DFT results

MgPd8Sb2 (Immm, No. 71)
functional: r2SCAN meta-GGA
D(EF) with spin-orbit interaction: 0.29 per eV per atom